DFT results

HSE gives an O vacancy with added H near the interface of orthorhombic Hf0.5Zr0.5O2(100) on amorphous SiO2 (0.7 Å into the orthorhombic Hf0.5Zr0.5O2 from interface 1) (remark: one site in one model; the passivant doesn't stay bonded at the defect; its depth differs with its charge; this method missed its lab check) an isotropic HFCC (91Zr) of the atom with the largest spin population, charge state +2 of -194.7 MHz.